DFT results

crystal, space group, system, method, result
Au4Sn2Sb, "P21/m, No. 11", -, DFT-r2SCAN, a-axis lattice constant 6.477 Å; length of lattice vector b 5.653 Å; c-axis lattice parameter 8.721 Å
RbGaPH, "P3m1, No. 156", "Cs-for-Rb substitution (Cs_Rb), 1 out of 9", DFT-r2SCAN, a-axis lattice constant 3.962 Å; c-axis lattice parameter 6.335 Å; average distance from the dopant site to its 3 nearest neighbors 2.760 Å; atomic volume change ΔΩ/Ω0 0.930 %
Ba2Sr6Ca, "C2/m, No. 12", -, DFT-r2SCAN, a-axis lattice constant 13.45 Å; length of lattice vector b 6.171 Å; c-axis lattice parameter 12.89 Å; crystallographic density Dx 2.720 g/cm^3; average nearest-neighbour interatomic distance 4.192 Å; angle β between the conventional lattice vectors a and c 106.4 deg
Co5Rh2Ni, "Cm, No. 8", -, DFT-PBEsol, a-axis lattice constant 4.411 Å; length of lattice vector b 2.547 Å; c-axis lattice parameter 16.36 Å; crystallographic density Dx 10.15 g/cm^3; average nearest-neighbour interatomic distance 2.463 Å; average distance from Rh to its 12 nearest neighbors 2.566 Å
Ti2TaAl3, "Cmmm, No. 65", -, DFT-r2SCAN, a-axis lattice constant 3.987 Å; length of lattice vector b 11.93 Å; c-axis lattice parameter 4.077 Å
In2SnO5, "Cmcm, No. 63", -, DFT-HSE06, a-axis lattice constant 4.002 Å; length of lattice vector b 10.71 Å; c-axis lattice parameter 10.49 Å; crystallographic density Dx 6.324 g/cm^3; average nearest-neighbour interatomic distance 2.061 Å; shortest interatomic distance 1.991 Å
ordered Cd0.875Zn0.125S0.875Te0.125, "R3m, No. 160", "In-for-Cd substitution (In_Cd) (site 4 of 7), 1 out of 21", DFT-r2SCAN, a-axis lattice constant 4.175 Å; c-axis lattice parameter 82.41 Å; average distance from the dopant site to its 4 nearest neighbors 2.632 Å; atomic volume change ΔΩ/Ω0 0.757 %
Mo2CoNi2Si4, "P-3m1, No. 164", -, DFT-r2SCAN, a-axis lattice constant 3.776 Å; c-axis lattice parameter 10.07 Å; crystallographic density Dx 6.413 g/cm^3; average nearest-neighbour interatomic distance 2.339 Å; shortest interatomic distance 2.266 Å
TiNbMo2, "P4/mmm, No. 123", "Pb-for-Mo substitution (Pb_Mo), 1 out of 16", DFT-r2SCAN, a-axis lattice constant 4.532 Å; c-axis lattice parameter 3.205 Å; average distance from the dopant site to its 8 nearest neighbors 2.875 Å; atomic volume change ΔΩ/Ω0 1.680 %
Y5SnS4, "I4/m, No. 87", -, DFT-r2SCAN, a-axis lattice constant 8.988 Å; c-axis lattice parameter 5.702 Å; crystallographic density Dx 4.985 g/cm^3; average nearest-neighbour interatomic distance 2.785 Å; shortest interatomic distance 2.768 Å
NbMnPd14, "P4/mmm, No. 123", "Ag-for-Pd substitution (Ag_Pd) (site 1 of 5), 1 out of 28", DFT-PBEsol, a-axis lattice constant 5.501 Å; c-axis lattice parameter 7.751 Å; average distance from the dopant site to its 12 nearest neighbors 2.783 Å; atomic volume change ΔΩ/Ω0 0.376 %
Ti6Al2N, "P-3m1, No. 164", "Zn-for-Al substitution (Zn_Al), 1 out of 6", DFT-r2SCAN, a-axis lattice constant 5.770 Å; c-axis lattice parameter 4.696 Å; average distance from the dopant site to its 12 nearest neighbors 2.881 Å; atomic volume change ΔΩ/Ω0 -0.413 %
Mo9PtNiCu, "P4mm, No. 99", "Nb-for-Mo substitution (Nb_Mo) (next to 8 Mo and 4 Ni), 1 out of 36", DFT-r2SCAN, a-axis lattice constant 3.900 Å; c-axis lattice parameter 11.66 Å; average distance from the dopant site to its 12 nearest neighbors 2.765 Å; atomic volume change ΔΩ/Ω0 0.337 %
CdHg4Se3Te2, C2, -, DFT-r2SCAN, a-axis lattice constant 6.352 Å; length of lattice vector b 31.47 Å; c-axis lattice parameter 4.493 Å
WMo2Cr, "F-43m, No. 216", "Cu-for-Cr substitution (Cu_Cr), 1 out of 8", DFT-r2SCAN, a-axis lattice constant 6.179 Å; average distance from the dopant site to its 8 nearest neighbors 2.718 Å; atomic volume change ΔΩ/Ω0 -0.132 %
Ru2Co2NiSi10, "C2/m, No. 12", -, DFT-r2SCAN, a-axis lattice constant 12.20 Å; length of lattice vector b 5.281 Å; c-axis lattice parameter 8.406 Å; crystallographic density Dx 5.450 g/cm^3; average nearest-neighbour interatomic distance 2.287 Å; angle β between the conventional lattice vectors a and c 132.1 deg